## orthorhombic Ti₄ZnSn intermetallic (Pmmn, No. 59)
r²SCAN results
Ti 3d contribution to N(EF) in states per eV per Ti atom: 0.51
Zn 3d contribution to N(EF) in states per eV per Zn atom: 0.010
Sn 5s contribution to N(EF) in states per eV per Sn atom: 0.004
Sn 5p contribution to N(EF) in states per eV per Sn atom: 0.052

## orthorhombic La₂AgAuZn₄ intermetallic (Amm2, No. 38)
r²SCAN results
La 5d contribution to N(EF) in states per eV per La atom: 1.18
La 4f contribution to N(EF) in states per eV per La atom: 0.13
Ag 4d contribution to N(EF) in states per eV per Ag atom: 0.044
Au 5d contribution to N(EF) in states per eV per Au atom: 0.068
Zn 3d contribution to N(EF) in states per eV per Zn atom: 0.010

## La2CoRh4P3 (P-4m2)
r²SCAN results
La 5d contribution to N(EF) in states per eV per La atom: 0.47
La 4f contribution to N(EF) in states per eV per La atom: 0.077
Co 3d contribution to N(EF) in states per eV per Co atom: 0.71
Rh 4d contribution to N(EF) in states per eV per Rh atom: 0.68
P 3p contribution to N(EF) in states per eV per P atom: 0.28

## cubic ScRhGa₃ intermetallic (Pm3̄m, No. 221)
r²SCAN results
Sc 3d contribution to N(EF) in states per eV per Sc atom: 0.60
Rh 4d contribution to N(EF) in states per eV per Rh atom: 0.56
Ga 4s contribution to N(EF) in states per eV per Ga atom: 0.062
Ga 4p contribution to N(EF) in states per eV per Ga atom: 0.21

## monoclinic Ba₂Ga₂Al intermetallic (C2/m, No. 12)
r²SCAN results
Ba 5d contribution to N(EF) in states per eV per Ba atom: 0.45
Ga 4s contribution to N(EF) in states per eV per Ga atom: 0.026
Ga 4p contribution to N(EF) in states per eV per Ga atom: 0.50
Al 3p contribution to N(EF) in states per eV per Al atom: 0.16

## orthorhombic ruthenium iridium oxide Ru₇IrO₁₆ (Immm, No. 71)
r²SCAN results
Ru 4d contribution to N(EF) in states per eV per Ru atom: 0.72
Ir 5d contribution to N(EF) in states per eV per Ir atom: 0.49
O 2p contribution to N(EF) in states per eV per O atom: 0.17

## Ag2InTe3 (Cc)
r2SCAN+rVV10 results
Ag 4d contribution to N(EF) in states per eV per Ag atom: 0.24
In 5s contribution to N(EF) in states per eV per In atom: 0.012
In 5p contribution to N(EF) in states per eV per In atom: 0.051
Te 5s contribution to N(EF) in states per eV per Te atom: 0.007
Te 5p contribution to N(EF) in states per eV per Te atom: 0.71

## tetragonal neodymium silver germanide NdAg₂Ge₂ (I4/mmm, No. 139)
r²SCAN results
Nd 5d contribution to N(EF) in states per eV per Nd atom: 0.40
Ag 4d contribution to N(EF) in states per eV per Ag atom: 0.044
Ge 4s contribution to N(EF) in states per eV per Ge atom: 0.020
Ge 4p contribution to N(EF) in states per eV per Ge atom: 0.21

## monoclinic rubidium chromium molybdenum fluoride Rb₂Cr₃MoF₁₂ (C2/m, No. 12)
r2SCAN+U results
Cr 3d contribution to N(EF) in states per eV per Cr atom: 0.24
Mo 4d contribution to N(EF) in states per eV per Mo atom: 0.017
F 2p contribution to N(EF) in states per eV per F atom: 0.013

## tetragonal ScMgPd₄Ga₂ intermetallic (P4/mmm, No. 123)
r²SCAN results
Sc 3d contribution to N(EF) in states per eV per Sc atom: 0.62
Pd 4d contribution to N(EF) in states per eV per Pd atom: 0.28
Ga 4s contribution to N(EF) in states per eV per Ga atom: 0.076
Ga 4p contribution to N(EF) in states per eV per Ga atom: 0.63

## monoclinic rhodium telluride RhTe₂ (C2/m, No. 12)
r²SCAN results
Rh 4d contribution to N(EF) in states per eV per Rh atom: 0.26
Te 5s contribution to N(EF) in states per eV per Te atom: 0.026
Te 5p contribution to N(EF) in states per eV per Te atom: 0.14

## tetragonal lanthanum cobalt germanide LaCo₄Ge₆ (I4̄2m, No. 121)
r²SCAN results
La 5d contribution to N(EF) in states per eV per La atom: 0.28
La 4f contribution to N(EF) in states per eV per La atom: 0.067
Co 3d contribution to N(EF) in states per eV per Co atom: 0.73
Ge 4s contribution to N(EF) in states per eV per Ge atom: 0.023
Ge 4p contribution to N(EF) in states per eV per Ge atom: 0.23

## monoclinic cesium barium vanadium fluoride Cs₂BaV₃F₁₂ (C2/m, No. 12)
r2SCAN+U results
Ba 5d contribution to N(EF) in states per eV per Ba atom: 0.011
V 3d contribution to N(EF) in states per eV per V atom: 0.98
F 2p contribution to N(EF) in states per eV per F atom: 0.030

## V3Mo6Cr2 (C2/m)
r²SCAN results
V 3d contribution to N(EF) in states per eV per V atom: 0.74
Mo 4d contribution to N(EF) in states per eV per Mo atom: 0.37
Cr 3d contribution to N(EF) in states per eV per Cr atom: 0.41

## BaAuZn2Al (I4mm)
r²SCAN results
Ba 5d contribution to N(EF) in states per eV per Ba atom: 0.96
Au 5d contribution to N(EF) in states per eV per Au atom: 0.069
Zn 3d contribution to N(EF) in states per eV per Zn atom: 0.008
Al 3p contribution to N(EF) in states per eV per Al atom: 0.84

## hexagonal Mg₄Cu₃ intermetallic (P6/mmm, No. 191)
r²SCAN results
Cu 3d contribution to N(EF) in states per eV per Cu atom: 0.069

## monoclinic copper aluminum sulfide Cu₂AlS₃ (Cc, No. 9)
r²SCAN results
Cu 3d contribution to N(EF) in states per eV per Cu atom: 0.75
Al 3p contribution to N(EF) in states per eV per Al atom: 0.047
S 3p contribution to N(EF) in states per eV per S atom: 0.56

## orthorhombic LuNiGa intermetallic (Pnma, No. 62)
r²SCAN results
Lu 5d contribution to N(EF) in states per eV per Lu atom: 0.54
Lu 4f contribution to N(EF) in states per eV per Lu atom: 0.004
Ni 3d contribution to N(EF) in states per eV per Ni atom: 0.42
Ga 4s contribution to N(EF) in states per eV per Ga atom: 0.034
Ga 4p contribution to N(EF) in states per eV per Ga atom: 0.51

## tetragonal ytterbium zirconium hydride YbZr₂H₇ (I4mm, No. 107)
r²SCAN results
Yb 5d contribution to N(EF) in states per eV per Yb atom: 0.058
Yb 4f contribution to N(EF) in states per eV per Yb atom: 0.29
Zr 4d contribution to N(EF) in states per eV per Zr atom: 0.28
H 1s contribution to N(EF) in states per eV per H atom: 0.004

## orthorhombic titanium palladium nitride Ti₃PdN (Imma, No. 74)
r²SCAN results
Ti 3d contribution to N(EF) in states per eV per Ti atom: 0.80
Pd 4d contribution to N(EF) in states per eV per Pd atom: 0.22
N 2p contribution to N(EF) in states per eV per N atom: 0.031

## triclinic Cu₂AgGeF₈ (P1̄, No. 2)
r2SCAN+U results
Ag 4d contribution to N(EF) in states per eV per Ag atom: 0.086
Cu 3d contribution to N(EF) in states per eV per Cu atom: 2.09
Ge 4s contribution to N(EF) in states per eV per Ge atom: 0.016
Ge 4p contribution to N(EF) in states per eV per Ge atom: 0.011
F 2p contribution to N(EF) in states per eV per F atom: 0.088

## rhombohedral FePt₂Sn₄ intermetallic (R3̄m, No. 166)
r²SCAN results
Fe 3d contribution to N(EF) in states per eV per Fe atom: 1.07
Pt 5d contribution to N(EF) in states per eV per Pt atom: 0.17
Sn 5s contribution to N(EF) in states per eV per Sn atom: 0.063
Sn 5p contribution to N(EF) in states per eV per Sn atom: 0.24

## Li2Ca3Al (P-3m1)
r²SCAN results
Ca 3d contribution to N(EF) in states per eV per Ca atom: 0.58
Al 3p contribution to N(EF) in states per eV per Al atom: 0.68

## monoclinic calcium gold antimonide Ca₃AuSb (P2₁/m, No. 11)
r2SCAN+rVV10 results
Ca 3d contribution to N(EF) in states per eV per Ca atom: 0.32
Au 5d contribution to N(EF) in states per eV per Au atom: 0.030
Sb 5s contribution to N(EF) in states per eV per Sb atom: 0.014
Sb 5p contribution to N(EF) in states per eV per Sb atom: 0.10